First-principles data

h-BN, Al_B–Al_B complex, at the measured lattice, charge +1, spin 1/2, about C2 symmetry, nucleus: B with 3 N at 1.43 to 1.45 Å, 3.7 Å from the atom with the most spin, mean of 2 alike; HSE06 (remark: in a test radical the isotropic part was over 25% off the all-electron value); isotropic ¹¹B hyperfine coupling constant 0.73 MHz; A_dip(¹¹B) (A∥ = A_iso + 2A_dip) 0.70 MHz